formula & case & theory & remark & ¹¹⁵In nuclear quadrupole coupling constant (C_Q) [MHz] \\
\hline
low-density a-InGaZnO₄ (ρ = 5.53 g/cm³) & In atom (bonded to 5 O at 2.08 to 2.17 Å), defect-free, melt-quenched sample 6 & r2SCAN with semicore states & such values missed their lab check, which had only other elements; a learned potential made the glass; the sign means little, as η is near 1 & 151 \\